We ran MACE-MPA-0 (machine-learned potential) on Sc3Hf2ZrP6 (space group C2/m) and found that its bulk modulus is 111 GPa.
When GaIr2Mn (space group Fm-3m, no. 225) is calculated with HSE06, the magnetic moment is 1.08 μB/atom.
We ran PBEsol on CuMgSr2 (space group P4mm, no. 99) (cell parameters taken from Sr2MgAg) and found that its resistivity at 300 K is 25.4 μΩ cm.
When Bi3YO4Se2 (space group Amm2, no. 38) (+0.5% (001) biaxial strain) is calculated with HSE06, the theoretical smallest direct gap is 2.564 eV.